First-principles data

Q: What does r²SCAN+rVV10 give for the etch step (*Si)2(*SiF)Si• + BCl3(g) → (*Si)2(*SiF)SiCl + BCl2(g) (the dangling bond taking Cl from BCl3) on Si(100)-(2×1), with one F on each dimer atom (1.18 nm² cell)?
A: The bond distance of the new Si–Cl bond in the final state is 2.06 Å.